First-principles data

1. ZnTe, vacant Zn site, most stable geometry for each charge state: DD-r2SCAN (remark: not checked against measurements) one third of the trace of the isotropic elastic dipole tensor, Tr(P)/3, in the -2 charge state with the Fermi energy at the valence-band edge (positive if the defect expands the lattice) -5.2 eV
2. Ge, Ga on a lattice site paired with Bi on a lattice site, most stable geometry for each charge state: DD-r2SCAN principal value of the isotropic elastic dipole tensor, P, for q = 0 (positive = expansive) 7.6 eV
3. InP, Ag on the In site, most stable geometry for each charge state: DD-r2SCAN one third of the trace of the isotropic elastic dipole tensor, Tr(P)/3, in the -2 charge state with the Fermi energy at the valence-band edge (positive if the defect expands the lattice) -1.7 eV
4. ZnSe, interstitial Na atom, minimum-energy geometry along the jump path: DFT-HSE06 (remark: not checked against measurements) one third of the trace of the isotropic elastic dipole tensor, Tr(P)/3, in the +1 charge state with the Fermi energy at the valence-band edge (positive if the defect expands the lattice) 6.6 eV